Relaxed structures from a DFT study of these cases:
- C on Ga's site with added H near the interface of Al2O3 on GaN(0001)
- C on Ga's site near the interface of Al2O3 on GaN(0001)

They can include metastable forms and reference structures, such as a clean host or a free molecule. Learned potentials proposed many of the starting structures, and made any amorphous part.

A periodic cell (Al52CGa74H4N75O79, charge +1), relaxed in r2SCAN:
285
Lattice="11.4785 0 0 -0.4415 11.47 0 -0.3313 -0.3754 23.6772" pbc="T T T"
N 7.864 5.497 0.041
N 0.798 10.091 0.036
N 8.745 2.458 0.11
N 2.531 4.005 0.087
N 10.957 4.787 0.123
N 6.967 8.554 0.15
N 6.544 0.175 0.232
N 0.342 1.692 0.189
N 4.755 6.263 0.164
N 3.912 9.367 0.185
N 1.691 7.063 0.25
N 10.049 7.832 0.291
N 9.156 10.889 0.282
Ga 5.164 1.486 0.67
Ga 2.165 2.194 0.698
Ga 7.359 3.738 0.669
Ga 4.319 4.47 0.748
Ga 2.552 10.629 0.733
Ga 8.305 0.735 0.845
Ga 10.478 3.011 0.761
Ga 1.228 5.243 0.792
Ga 9.579 6.003 0.794
Ga 6.56 6.751 0.765
Ga 3.492 7.575 0.804
Ga 0.347 8.36 0.821
Ga 5.676 9.831 0.818
Ga 10.968 11.342 0.783
Ga 8.687 9.085 0.875
N 5.194 1.451 2.668
N 2.12 2.209 2.675
N 10.509 2.98 2.721
N 7.403 3.736 2.679
N 4.316 4.497 2.717
N 1.234 5.267 2.739
N 9.618 6.018 2.75
N 6.539 6.794 2.733
N 3.451 7.571 2.748
N 2.554 10.633 2.704
N 10.958 11.387 2.732
N 8.294 0.701 2.778
N 0.363 8.338 2.764
N 8.728 9.1 2.803
N 5.658 9.864 2.762
Ga 3.442 0.947 3.336
Ga 0.361 1.709 3.348
Ga 5.649 3.224 3.331
Ga 4.773 6.279 3.349
Ga 6.515 0.195 3.362
Ga 8.733 2.494 3.364
Ga 2.558 3.983 3.351
Ga 10.948 4.756 3.375
Ga 7.846 5.505 3.354
Ga 1.688 7.046 3.364
Ga 10.06 7.808 3.36
Ga 6.962 8.575 3.396
Ga 3.88 9.366 3.357
Ga 0.806 10.13 3.371
Ga 9.185 10.894 3.382
N 6.526 0.194 5.32
N 3.434 0.952 5.306
N 0.359 1.709 5.317
N 8.749 2.483 5.33
N 5.653 3.237 5.302
N 2.55 3.994 5.32
N 10.95 4.759 5.342
N 7.858 5.528 5.318
N 4.771 6.301 5.312
N 1.685 7.044 5.32
N 10.063 7.815 5.318
N 6.976 8.597 5.349
N 3.88 9.369 5.321
N 0.8 10.131 5.323
N 9.193 10.894 5.342
Ga 5.196 1.462 5.949
Ga 4.324 4.512 5.925
Ga 9.619 6.034 5.949
Ga 6.539 6.804 5.949
Ga 3.449 7.579 5.926
Ga 0.357 8.334 5.882
Ga 8.755 9.104 5.947
Ga -0.079 -0.066 5.963
Ga 8.295 0.696 5.952
Ga 2.115 2.217 5.973
Ga 10.516 2.972 5.974
Ga 7.416 3.75 5.953
Ga 1.234 5.266 5.963
Ga 5.649 9.882 5.952
Ga 2.562 10.645 5.95
N 0.367 8.332 7.824
N -0.058 -0.083 7.94
N 8.304 0.684 7.912
N 5.181 1.467 7.905
N 2.107 2.228 7.944
N 10.532 2.962 7.945
N 7.429 3.764 7.912
N 4.317 4.533 7.876
N 9.628 6.05 7.927
N 6.547 6.828 7.903
N 3.433 7.594 7.897
N 8.791 9.103 7.921
N 5.653 9.891 7.909
N 2.547 10.644 7.924
N 1.219 5.285 7.96
Ga 8.745 2.468 8.542
Ga 5.643 3.257 8.506
Ga 4.772 6.317 8.495
Ga 1.671 7.088 8.454
Ga 10.12 7.822 8.478
Ga 7.002 8.625 8.512
Ga 3.888 9.381 8.53
Ga 0.798 10.077 8.486
Ga 6.521 0.219 8.552
Ga 3.426 0.955 8.588
Ga 0.367 1.682 8.63
Ga 2.577 4.01 8.555
Ga 10.911 4.755 8.577
Ga 7.858 5.554 8.563
Ga 9.203 10.902 8.559
N 5.633 3.293 10.432
N 4.733 6.379 10.423
N 7.083 8.671 10.445
N 6.495 0.264 10.5
N 3.355 0.914 10.547
N 8.748 2.471 10.48
N 2.56 4.08 10.52
N 7.878 5.606 10.529
N 10.524 7.893 10.525
N 3.889 9.399 10.47
N 0.738 9.659 10.536
N 9.239 10.909 10.502
N 0.371 1.589 10.628
N 10.877 4.737 10.55
N 1.429 7.314 10.557
C 0.389 8.296 10.643
Ga 1.157 5.329 11.038
Ga 7.411 3.76 11.057
Ga 4.37 4.595 11.087
Ga 6.517 6.895 11.084
Ga 3.443 7.666 11.12
Ga 8.877 9.142 11.09
Ga 5.692 9.932 11.07
Ga 8.284 0.692 11.177
Ga 5.145 1.535 11.169
Ga 2.119 2.26 11.229
Ga 10.489 2.902 11.16
Ga 2.552 10.563 11.222
Ga 9.63 6.015 11.341
Ga -0.513 11.216 11.302
H 8.339 0.584 12.704
O 1.088 5.099 12.848
O 6.606 7.397 12.838
O 4.803 1.961 12.925
O 7.327 3.388 12.868
O 4.783 4.795 12.913
O 3.849 7.496 12.894
O 9.133 8.925 12.879
O 5.346 9.975 12.869
O 1.84 2.524 13.055
O 10.394 3.026 13.071
O 9.054 6.118 13.125
O -0.181 10.728 13.051
O 2.572 10.843 13.069
O 0.22 7.852 13.483
Al 5.611 3.321 13.747
Al 8.176 7.682 13.688
Al 0.492 3.643 13.823
Al 5.31 8.367 13.824
Al 8.725 2.906 13.89
Al 4.018 6.056 13.942
Al 4.178 10.872 13.931
Al 0.844 6.393 14.045
Al 10.671 9.193 14.041
Al 1.157 11.216 14.314
Al 2.83 2.455 14.555
O 8.654 1.321 14.723
O -0.301 5.177 14.846
O 2.454 6.137 14.817
Al 9.321 5.724 14.947
O 6.97 8.628 14.853
O 5.528 0.463 14.993
O 4.133 3.626 14.997
O 5.099 6.871 15.04
O 4.244 9.409 14.965
O 0.384 0.866 15.095
O 9.516 7.583 15.131
O 3.031 0.782 15.194
O 6.654 2.96 15.217
O 8.968 4.001 15.197
O 9.471 10.224 15.166
O 0.756 9.782 15.297
Al 10.139 0.488 15.35
O 1.361 3.18 15.391
Al 7.027 1.155 15.577
O 7.497 5.908 15.676
Al 7.995 9.625 15.934
Al 6.507 7.318 16.135
Al 7.452 4.195 16.311
Al 4.5 0.834 16.491
O 7.287 11.091 16.535
Al 0.609 1.958 16.627
Al -0.179 5.012 16.646
Al 2.409 6.467 16.555
Al 4.349 3.962 16.738
Al 4.048 9.14 16.657
O 10.324 1.373 16.855
O 0.742 6.417 16.935
O 2.556 8.206 16.851
Al 0.985 9.162 16.903
O 9.718 5.8 16.97
Al 9.595 7.588 17.039
O 7.95 8.281 17.109
O 6.15 1.414 17.192
O 3.817 2.361 17.268
O 5.305 8.034 17.345
O 5.923 4.499 17.387
O 3.247 5.204 17.449
O 10.773 8.875 17.421
O 3.958 10.744 17.443
O -0.069 3.499 17.522
O 8.503 3.789 17.785
Al 9.582 2.437 18.027
Al 7.16 0.351 18.064
O 1.511 1.372 18.093
O 1.563 9.861 18.497
Al 9.056 5.333 18.703
O 8.493 1.176 18.764
Al 3.295 2.314 18.956
O 9.693 7.208 19.002
Al 5.067 7.668 19.066
Al 10.272 9.292 19.107
Al 1.527 -0.018 19.213
Al 5.889 4.628 19.212
O 5.903 10.777 19.228
O 2.121 3.66 19.347
Al 4.085 10.649 19.349
O -0.63 11.006 19.31
Al 0.301 3.449 19.405
Al 2.928 5.304 19.387
O 4.65 6.005 19.448
O 3.744 8.807 19.428
O 8.682 10.108 19.356
O 10.567 2.171 19.523
O 10.706 4.943 19.459
O 1.68 6.633 19.471
O 3.392 0.605 19.6
Al 9.857 0.482 19.683
O 4.795 3.264 19.672
O 7.534 5.196 19.711
Al 1.941 8.438 19.655
Al -0.193 6.655 19.809
O 6.496 8.082 19.937
Al 7.109 9.675 19.856
O 0.111 8.492 20.076
O 1.576 -0.274 21.144
O 0.536 3.61 21.324
O 3.042 5.122 21.309
O 3.979 10.622 21.321
O 9.318 0.62 21.417
O 6.727 2.076 21.35
O 5.807 4.76 21.534
O 2.036 8.652 21.476
O 3.406 2.281 21.566
Al 5.235 2.931 21.553
O 8.962 3.851 21.584
Al 7.603 5.125 21.647
O 10.786 6.313 21.557
O 7.236 9.753 21.63
Al 3.167 0.456 21.673
O 8.022 6.915 21.729
O 4.829 7.64 21.748
O 10.028 9.259 21.746
Al 0.472 9.594 21.76
Al 8.347 2.125 21.892
Al 2.235 3.633 21.874
Al 10.607 4.516 21.913
Al 6.631 8.064 21.882
Al 4.48 5.891 21.971
Al 3.666 9.004 22.003
Al 9.632 7.521 22.137
Al 8.759 10.47 22.138
H -0.009 1.299 22.844
H 6.247 -0.226 22.887
H 1.355 6.714 22.906
N 3.098 0.512 23.654
N 5.264 2.865 23.657

A periodic cell (Al52CGa74H4N75O79, charge -1), relaxed in r2SCAN:
285
Lattice="11.4785 0 0 -0.4415 11.47 0 -0.3313 -0.3754 23.6772" pbc="T T T"
N 7.873 5.489 0.036
N 0.802 10.088 0.032
N 8.751 2.449 0.102
N 2.536 3.996 0.093
N 10.964 4.781 0.112
N 6.977 8.549 0.142
N 6.55 0.17 0.226
N 0.347 1.686 0.182
N 4.764 6.256 0.151
N 1.699 7.058 0.239
N 3.921 9.364 0.18
N 10.058 7.825 0.279
N 9.159 10.882 0.274
Ga 5.169 1.479 0.676
Ga 2.17 2.185 0.705
Ga 7.367 3.73 0.669
Ga 4.325 4.466 0.748
Ga 2.558 10.622 0.735
Ga 8.31 0.728 0.845
Ga 10.485 3.006 0.757
Ga 1.232 5.239 0.79
Ga 9.589 5.998 0.79
Ga 6.567 6.746 0.762
Ga 3.501 7.569 0.797
Ga 0.355 8.355 0.816
Ga 5.684 9.825 0.817
Ga 10.972 11.337 0.782
Ga 8.697 9.076 0.873
N 5.199 1.448 2.666
N 2.125 2.205 2.672
N 10.514 2.976 2.711
N 7.408 3.732 2.672
N 4.322 4.495 2.711
N 1.24 5.265 2.73
N 9.624 6.016 2.739
N 6.544 6.792 2.723
N 3.457 7.568 2.736
N 2.558 10.63 2.699
N 10.963 11.385 2.725
N 8.299 0.698 2.773
N 0.369 8.337 2.751
N 8.734 9.097 2.794
N 5.665 9.862 2.754
Ga 3.446 0.943 3.343
Ga 5.654 3.221 3.336
Ga 6.52 0.191 3.369
Ga 0.366 1.705 3.354
Ga 8.74 2.49 3.368
Ga 2.562 3.982 3.355
Ga 10.954 4.753 3.376
Ga 7.853 5.504 3.354
Ga 4.777 6.279 3.351
Ga 1.692 7.047 3.367
Ga 10.069 7.806 3.365
Ga 6.969 8.573 3.398
Ga 3.885 9.363 3.36
Ga 0.811 10.125 3.377
Ga 9.192 10.89 3.387
N 6.531 0.193 5.32
N 3.439 0.954 5.303
N 0.365 1.71 5.312
N 8.755 2.481 5.326
N 5.657 3.236 5.299
N 2.556 3.997 5.312
N 10.956 4.758 5.328
N 7.861 5.528 5.305
N 4.773 6.301 5.303
N 1.687 7.049 5.305
N 10.07 7.816 5.307
N 6.979 8.598 5.341
N 3.884 9.371 5.31
N 0.804 10.131 5.314
N 9.199 10.895 5.333
Ga 4.326 4.515 5.931
Ga 6.542 6.805 5.949
Ga 3.445 7.582 5.938
Ga 0.362 8.335 5.915
Ga -0.071 -0.069 5.978
Ga 8.303 0.692 5.963
Ga 5.199 1.461 5.958
Ga 2.119 2.221 5.981
Ga 10.526 2.975 5.981
Ga 7.423 3.752 5.955
Ga 1.239 5.277 5.973
Ga 9.627 6.037 5.953
Ga 8.764 9.102 5.959
Ga 5.648 9.879 5.963
Ga 2.562 10.644 5.966
N 0.369 8.339 7.83
N -0.055 -0.074 7.93
N 8.306 0.687 7.916
N 5.186 1.472 7.908
N 2.113 2.237 7.945
N 10.538 2.966 7.944
N 7.432 3.764 7.904
N 4.321 4.537 7.875
N 1.226 5.293 7.937
N 9.63 6.043 7.901
N 6.55 6.829 7.893
N 3.435 7.601 7.881
N 8.792 9.107 7.906
N 5.65 9.893 7.914
N 2.554 10.653 7.914
Ga 8.753 2.472 8.543
Ga 5.648 3.263 8.508
Ga 4.767 6.334 8.493
Ga 1.663 7.112 8.545
Ga 10.138 7.817 8.546
Ga 7.01 8.628 8.508
Ga 3.873 9.38 8.545
Ga 6.523 0.219 8.562
Ga 3.425 0.954 8.599
Ga 0.372 1.68 8.635
Ga 2.569 4.029 8.56
Ga 10.926 4.77 8.573
Ga 7.87 5.56 8.555
Ga 0.801 10.068 8.568
Ga 9.218 10.896 8.563
N 5.646 3.299 10.43
N 4.738 6.39 10.416
N 7.074 8.672 10.44
N 6.499 0.262 10.512
N 8.756 2.475 10.48
N 2.563 4.099 10.527
N 10.896 4.757 10.541
N 7.877 5.604 10.515
N 1.482 7.29 10.537
N 10.414 7.862 10.51
N 3.871 9.401 10.49
N 0.752 9.768 10.529
N 9.251 10.902 10.513
N 3.364 0.941 10.56
N 0.378 1.612 10.639
Ga 1.176 5.394 11.039
Ga 8.906 9.095 11.04
Ga 10.502 2.935 11.141
Ga 7.425 3.773 11.052
Ga 4.378 4.608 11.069
Ga 6.515 6.894 11.065
Ga 3.394 7.645 11.127
C 0.379 8.319 11.053
Ga 5.677 9.918 11.055
Ga 8.305 0.682 11.167
Ga 5.147 1.546 11.175
Ga 2.122 2.295 11.23
Ga 2.497 10.574 11.221
Ga 9.644 6.093 11.283
Ga -0.459 11.196 11.279
H 8.344 0.623 12.7
O 6.606 7.363 12.835
O 4.834 2.006 12.927
O 7.347 3.415 12.877
O 4.796 4.802 12.895
O 1.024 5.22 12.866
O 3.834 7.444 12.91
O 9.109 8.932 12.876
O 5.364 9.921 12.865
O 1.847 2.652 13.063
O 10.394 3.062 13.062
O 9.073 6.124 13.11
O -0.169 10.764 13.099
O 2.596 10.91 13.088
Al 5.638 3.359 13.726
Al 8.166 7.663 13.677
Al 0.464 3.721 13.817
Al 5.295 8.304 13.811
Al 8.747 2.902 13.87
Al 10.582 9.284 13.915
Al 4.2 10.798 13.905
Al 3.996 6 13.979
Al 0.83 6.454 14.131
O 0.26 8.021 14.152
Al 1.648 -0.123 14.344
Al 2.813 2.61 14.574
O 8.649 1.326 14.733
O -0.342 5.206 14.864
Al 9.274 5.706 14.938
O 2.436 6.118 14.877
O 6.947 8.609 14.859
O 5.5 0.418 14.976
O 0.341 1.002 15.014
O 4.124 3.774 15.009
O 5.096 6.835 15.046
O 4.229 9.354 14.953
O 3.015 0.978 15.212
O 6.609 2.945 15.231
O 8.953 3.976 15.207
O 9.354 7.53 15.156
O 9.503 10.216 15.168
Al 10.145 0.495 15.337
O 1.328 3.285 15.427
Al 6.999 1.131 15.55
O 1.097 10.172 15.585
O 7.452 5.853 15.722
Al 8.004 9.592 15.918
Al 6.494 7.299 16.134
Al 7.443 4.153 16.337
Al 4.46 0.842 16.457
O 7.289 11.068 16.502
Al 0.613 1.945 16.611
Al -0.204 4.942 16.639
Al 2.38 6.422 16.615
Al 4.004 9.116 16.64
Al 4.379 3.987 16.763
O 10.348 1.275 16.892
O 2.532 8.155 16.923
O 9.707 5.773 16.99
Al 9.584 7.565 17.022
Al 1.033 9.223 16.954
O 0.758 6.252 17.102
O 7.945 8.292 17.143
O 6.136 1.378 17.17
O 3.84 2.388 17.274
O 5.285 8.022 17.343
O 5.943 4.472 17.442
O 10.813 8.828 17.402
O 3.934 10.733 17.422
O -0.142 3.433 17.534
O 3.291 5.208 17.505
O 8.508 3.742 17.798
Al 7.16 0.321 18.032
Al 9.607 2.397 18.02
O 1.523 1.383 18.103
O 1.601 9.857 18.579
Al 9.063 5.301 18.701
O 8.49 1.139 18.752
Al 3.283 2.309 18.943
O 9.707 7.199 19.008
Al 5.071 7.655 19.062
Al 10.285 9.249 19.089
Al 1.53 -0.017 19.227
O 5.901 10.748 19.201
O 2.109 3.652 19.347
Al 5.896 4.615 19.255
Al 4.071 10.636 19.322
O -0.621 10.975 19.299
Al 0.294 3.414 19.414
Al 2.939 5.286 19.407
O 8.697 10.079 19.356
O 10.564 2.13 19.544
O 10.701 4.909 19.486
O 4.663 6 19.499
O 1.707 6.618 19.535
O 3.762 8.791 19.458
O 3.398 0.608 19.602
Al 9.855 0.441 19.669
O 4.783 3.258 19.696
O 7.552 5.179 19.724
Al 1.956 8.419 19.683
Al -0.174 6.63 19.791
Al 7.114 9.652 19.833
O 6.505 8.059 19.932
O 0.118 8.47 20.083
O 1.569 -0.262 21.155
O 6.729 2.063 21.349
O 0.541 3.58 21.333
O 3.054 5.093 21.324
O 3.983 10.624 21.318
O 9.313 0.598 21.407
O 5.823 4.745 21.53
O 2.04 8.661 21.494
O 3.407 2.267 21.582
Al 5.234 2.915 21.561
O 8.968 3.833 21.587
O 10.799 6.3 21.552
O 7.236 9.742 21.613
Al 3.171 0.449 21.676
Al 7.619 5.114 21.653
O 8.033 6.907 21.727
O 10.033 9.252 21.746
O 4.84 7.637 21.756
Al 0.473 9.594 21.759
Al 8.352 2.108 21.885
Al 2.237 3.614 21.887
Al 10.614 4.504 21.899
Al 6.64 8.055 21.877
Al 4.493 5.884 21.955
Al 3.679 9.005 21.998
Al 9.647 7.51 22.126
Al 8.757 10.454 22.133
H 0.003 1.294 22.837
H 6.25 -0.228 22.882
H 1.361 6.708 22.896
N 3.104 0.504 23.657
N 5.27 2.858 23.654

A periodic cell (Al52CGa74H4N75O79, charge -3), relaxed in r2SCAN:
285
Lattice="11.4785 0 0 -0.4415 11.47 0 -0.3313 -0.3754 23.6772" pbc="T T T"
N 7.854 5.489 0.031
N 0.787 10.087 0.023
N 8.735 2.45 0.095
N 2.522 4.004 0.086
N 10.948 4.784 0.082
N 4.744 6.258 0.148
N 6.959 8.549 0.14
N 6.532 0.172 0.216
N 0.331 1.687 0.169
N 1.682 7.062 0.235
N 3.906 9.364 0.179
N 10.039 7.828 0.281
N 9.142 10.882 0.27
Ga 5.15 1.481 0.669
Ga 2.153 2.191 0.695
Ga 10.47 3.014 0.743
Ga 7.349 3.73 0.665
Ga 4.307 4.47 0.749
Ga 2.539 10.623 0.731
Ga 8.293 0.73 0.837
Ga 1.21 5.243 0.782
Ga 9.576 5.996 0.782
Ga 6.547 6.745 0.761
Ga 3.48 7.57 0.801
Ga 0.337 8.356 0.817
Ga 5.668 9.827 0.815
Ga 10.956 11.337 0.776
Ga 8.68 9.077 0.874
N 5.177 1.452 2.652
N 2.104 2.212 2.657
N 10.493 2.98 2.694
N 7.384 3.734 2.659
N 4.298 4.499 2.705
N 1.218 5.272 2.721
N 9.603 6.017 2.729
N 6.52 6.794 2.714
N 3.431 7.57 2.735
N 0.348 8.339 2.746
N 5.645 9.865 2.745
N 2.534 10.632 2.689
N 10.945 11.384 2.713
N 8.278 0.7 2.758
N 8.714 9.096 2.789
Ga 3.422 0.948 3.336
Ga 0.344 1.707 3.345
Ga 5.629 3.226 3.336
Ga 6.499 0.195 3.363
Ga 8.719 2.493 3.359
Ga 2.537 3.989 3.36
Ga 10.935 4.756 3.377
Ga 7.83 5.506 3.351
Ga 4.754 6.282 3.358
Ga 1.665 7.052 3.385
Ga 10.051 7.808 3.375
Ga 6.949 8.574 3.399
Ga 3.863 9.366 3.358
Ga 0.787 10.123 3.387
Ga 9.171 10.891 3.383
N 6.505 0.201 5.302
N 3.413 0.962 5.282
N 0.34 1.712 5.288
N 8.726 2.484 5.304
N 5.626 3.245 5.289
N 2.527 4.005 5.31
N 10.934 4.759 5.316
N 7.83 5.529 5.291
N 4.748 6.307 5.299
N 1.656 7.059 5.318
N 10.05 7.818 5.307
N 6.955 8.598 5.328
N 3.862 9.376 5.294
N 0.777 10.127 5.314
N 9.172 10.895 5.314
Ga 4.297 4.525 5.943
Ga 3.42 7.592 5.95
Ga 11.379 -0.065 5.98
Ga 8.281 0.693 5.958
Ga 5.171 1.466 5.955
Ga 2.09 2.222 5.98
Ga 10.498 2.972 5.972
Ga 7.395 3.753 5.955
Ga 1.209 5.285 6.002
Ga 9.598 6.035 5.953
Ga 6.518 6.81 5.96
Ga 0.331 8.341 5.98
Ga 8.739 9.104 5.968
Ga 5.628 9.884 5.958
Ga 2.54 10.651 5.962
N -0.097 -0.058 7.902
N 8.281 0.684 7.895
N 5.158 1.483 7.889
N 2.079 2.233 7.928
N 10.496 2.952 7.911
N 7.394 3.756 7.89
N 4.288 4.556 7.882
N 1.188 5.3 7.949
N 9.583 6.021 7.871
N 6.525 6.835 7.893
N 3.426 7.624 7.876
N 0.322 8.356 7.893
N 8.755 9.112 7.889
N 5.638 9.909 7.889
N 2.548 10.669 7.88
Ga 8.719 2.463 8.54
Ga 5.611 3.27 8.511
Ga 4.743 6.357 8.519
Ga 6.987 8.639 8.527
Ga 3.862 9.41 8.533
Ga 6.501 0.234 8.55
Ga 3.398 0.96 8.606
Ga 0.334 1.682 8.644
Ga 2.533 4.022 8.565
Ga 10.866 4.753 8.559
Ga 7.834 5.55 8.571
Ga 1.655 7.144 8.615
Ga 10.063 7.791 8.611
Ga 0.787 10.124 8.617
Ga 9.195 10.887 8.569
N 5.586 3.311 10.425
N 4.752 6.409 10.442
N 6.985 8.701 10.448
N 6.485 0.307 10.491
N 3.407 1.004 10.549
N 8.673 2.426 10.467
N 2.553 4.001 10.522
N 10.696 4.63 10.5
N 7.757 5.512 10.515
N 9.93 7.675 10.458
N 3.91 9.508 10.461
N 0.864 10.229 10.456
N 9.22 10.889 10.511
N 0.322 1.683 10.628
C 1.462 6.866 10.586
Ga 0.991 5.055 11.01
Ga 5.688 9.988 11.049
Ga 7.356 3.722 11.054
Ga 4.33 4.626 11.072
Ga 6.542 6.899 11.091
Ga 8.853 9.069 11.057
Ga 8.283 0.652 11.166
Ga 5.131 1.576 11.169
Ga 2.095 2.241 11.246
Ga 10.398 2.873 11.163
Ga 9.516 6.03 11.241
Ga 3.678 7.817 11.243
Ga 2.497 10.661 11.195
Ga -0.459 11.247 11.239
N 1.89 7.424 11.674
H 8.316 0.609 12.702
O 4.817 1.976 12.946
O 7.31 3.344 12.883
O 4.851 4.806 12.893
O 0.929 5.126 12.853
O 6.733 7.399 12.861
O 9.128 8.996 12.918
O 5.455 10.005 12.881
O 4.16 7.535 12.978
O 1.814 2.599 13.09
O 10.354 2.997 13.085
O 9.063 6.066 13.117
O -0.175 10.845 13.103
O 2.632 10.922 13.102
Al 1.275 6.794 13.418
Al 5.623 3.326 13.74
Al 8.293 7.649 13.686
Al 8.723 2.87 13.87
Al 0.414 3.749 13.889
O 0.226 8.021 13.878
Al 5.48 8.396 13.858
Al 10.623 9.361 13.902
Al 4.238 10.838 13.896
Al 4.182 6.065 13.971
Al 1.657 -0.122 14.326
Al 2.806 2.584 14.57
O 2.524 6.243 14.655
O 8.637 1.31 14.767
O 11.053 4.994 14.922
Al 9.357 5.632 14.885
O 7.03 8.629 14.908
O 5.508 0.441 15.01
O 4.117 3.754 14.992
O 4.327 9.398 14.966
O 0.372 0.996 15.073
O 5.189 6.841 15.145
O 3.015 0.952 15.245
O 8.834 3.958 15.199
O 9.431 7.461 15.164
O 9.542 10.236 15.218
Al 10.166 0.52 15.349
O 6.555 2.939 15.274
O 1.382 3.27 15.48
O 1.017 10.084 15.496
Al 6.998 1.15 15.589
O 7.506 5.878 15.876
Al 8.049 9.632 15.96
Al 6.57 7.327 16.198
Al 7.423 4.162 16.358
Al 2.38 6.447 16.416
Al 4.461 0.851 16.47
O 7.29 11.077 16.549
Al 0.633 1.976 16.631
Al -0.153 4.958 16.632
Al 4.055 9.126 16.633
Al 4.362 3.993 16.735
O 10.351 1.317 16.904
O 2.573 8.167 16.851
Al 1.05 9.196 16.92
O 0.807 6.287 17.039
Al 9.63 7.535 16.977
O 9.772 5.766 17.094
O 6.127 1.38 17.218
O 8.027 8.323 17.172
O 3.834 2.398 17.284
O 3.273 5.254 17.411
O 5.346 8.086 17.383
O 10.845 8.791 17.414
O 3.935 10.736 17.436
O 5.915 4.447 17.459
O -0.121 3.464 17.584
O 8.499 3.743 17.83
Al 9.608 2.414 18.041
Al 7.159 0.331 18.067
O 1.527 1.393 18.136
O 1.607 9.851 18.55
Al 9.06 5.299 18.721
O 8.494 1.147 18.777
Al 3.277 2.311 18.947
O 9.714 7.232 19.094
Al 5.064 7.657 19.067
Al 10.264 9.212 19.084
Al 1.52 -0.032 19.218
Al 5.879 4.607 19.25
O 5.899 10.746 19.227
O 2.116 3.679 19.326
Al 2.909 5.322 19.326
Al 4.07 10.635 19.32
O -0.629 10.957 19.275
Al 0.299 3.415 19.42
O 8.692 10.082 19.379
O 4.639 5.997 19.466
O 1.675 6.634 19.528
O 3.753 8.789 19.465
O 3.4 0.605 19.612
O 10.571 2.125 19.563
O 10.678 4.902 19.588
Al 9.862 0.435 19.671
O 4.785 3.243 19.711
O 7.531 5.188 19.733
Al 1.947 8.429 19.68
Al -0.183 6.648 19.834
Al 7.11 9.64 19.836
O 6.498 8.047 19.946
O 0.126 8.503 20.109
O 1.56 -0.271 21.143
O 0.548 3.566 21.334
O 3.033 5.112 21.305
O 3.977 10.623 21.325
O 9.309 0.598 21.411
O 6.716 2.058 21.355
O 5.802 4.752 21.531
O 2.04 8.656 21.496
O 3.39 2.27 21.578
Al 5.221 2.916 21.557
O 8.948 3.833 21.584
O 10.82 6.327 21.593
O 7.221 9.738 21.617
Al 3.16 0.449 21.664
Al 7.599 5.114 21.654
O 8.023 6.903 21.736
Al 0.462 9.584 21.748
Al 10.607 4.513 21.846
O 4.827 7.632 21.754
O 10.015 9.253 21.753
Al 8.342 2.108 21.88
Al 2.237 3.63 21.881
Al 6.628 8.049 21.881
Al 4.467 5.883 21.954
Al 3.672 9.004 22
Al 9.633 7.516 22.129
Al 8.742 10.453 22.129
H -0.013 1.296 22.825
H 6.23 -0.228 22.872
H 1.341 6.713 22.892
N 3.086 0.505 23.646
N 5.251 2.861 23.646
